| Formula | Symmetry | Method | Result |
|---|---|---|---|
| LaAgGe2S6 | C2/c | r2SCAN | minimum germanium–sulfur bond distance d_min 2.20 Å; minimum silver–sulfur bond distance d_min 2.42 Å; minimum lanthanum–sulfur bond distance d_min 2.85 Å |
| Pb2GeBr6 | P-31m, trigonal | r2SCAN+rVV10 | minimum germanium–bromine bond distance d_min 2.83 Å; minimum lead–bromine bond distance d_min 3.03 Å |
| NASICON-type KSn2(PO4)3 | - | r2SCAN | minimum phosphorus–oxygen bond distance d_min 1.53 Å; minimum tin–oxygen bond distance d_min 2.02 Å; minimum potassium–oxygen bond distance d_min 2.70 Å |
| Fe3RhPt6 | P21/m, monoclinic | r2SCAN | minimum iron–platinum bond distance d_min 2.67 Å; minimum iron–rhodium bond distance d_min 2.69 Å; minimum Pt–Pt interatomic distance 2.71 Å |
| CaMn6As4 | P-6m2, hexagonal | r2SCAN | minimum manganese–arsenic bond distance d_min 2.49 Å; minimum calcium–arsenic bond distance d_min 3.02 Å |
| RhIrZnSn | F-43m | r2SCAN | minimum iridium–zinc bond distance d_min 2.70 Å; minimum rhodium–tin bond distance d_min 2.70 Å; minimum rhodium–zinc bond distance d_min 2.70 Å |
| Ca2RhPd3Sb4 | P-4m2 | r2SCAN | minimum palladium–antimony bond distance d_min 2.59 Å; minimum rhodium–antimony bond distance d_min 2.64 Å; minimum calcium–rhodium bond distance d_min 3.43 Å |
| K3VMo3O13·2H2O | C2/m, monoclinic | r2SCAN | minimum oxygen–hydrogen bond distance d_min 0.97 Å; minimum vanadium–oxygen bond distance d_min 1.62 Å; minimum molybdenum–oxygen bond distance d_min 1.71 Å; minimum potassium–oxygen bond distance d_min 2.61 Å |
| Cr2Ni9Sb | P4/mmm, tetragonal | r2SCAN | minimum chromium–nickel bond distance d_min 2.48 Å; minimum Ni–Ni interatomic distance 2.49 Å; minimum nickel–antimony bond distance d_min 2.54 Å |
| K4YPu3O12 | P-1 | r2SCAN+U | minimum plutonium–oxygen bond distance d_min 1.98 Å; minimum yttrium–oxygen bond distance d_min 2.25 Å; minimum potassium–oxygen bond distance d_min 2.98 Å |
| TiMnGa5 | P4/mmm, tetragonal | r2SCAN | minimum manganese–gallium bond distance d_min 2.49 Å; minimum Ga–Ga interatomic distance 2.80 Å; minimum titanium–gallium bond distance d_min 2.80 Å |
| Sc4CoNi | C2/c, monoclinic | r2SCAN | minimum scandium–cobalt bond distance d_min 2.58 Å; minimum scandium–nickel bond distance d_min 2.63 Å |